Calculated properties

* bond scission in adsorbed CH3OH yielding CH2OH* + H* on the Si/Ti-terminated (131) plane of the C54 polymorph of TiSi2 (Miller indices for a < b < c): harmonic transition-state theory on RPBE//rev-vdW-DF2 (remark: the barrier may be too low, as DFT didn't follow the whole path) log10(kf/s⁻¹) at 200 °C 0.3, log10(kf/s⁻¹) at 300 °C 2.3, log10(kf/s⁻¹) at 400 °C 3.7, log10 of the reverse rate coefficient in s⁻¹ per surface site at 300 °C, for unit coverages of the reacting species 7.2, log10 γ at 300 °C, γ = reaction probability per gas-surface collision -7.6
* ZnTe (F-43m) with P replacing 1.56% of the Te atoms (2.8×10²⁰ cm⁻³), periodic array of neutral dopants, at the undoped r2SCAN+rVV10 lattice, no spin-orbit coupling: TASK on r2SCAN geometries (remark: not checked against measurements) doped-to-undoped band velocity ratio at the Fermi surface, corrected for supercell band folding 0.98, unfolded spectral weight at the Fermi level 96 %, P contribution to the band at the Fermi level 2.2 %, fraction of the band on the replaced host atom prior to doping, at the Fermi surface 1.3 %